Computed values

CH2C on Rh(111) by rev-vdW-DF2 -> shortest bond from adsorbate C to surface Rh 1.97 Å, C-C bond length within the adsorbate 1.41 Å, C-H bond length within the adsorbate 1.09 Å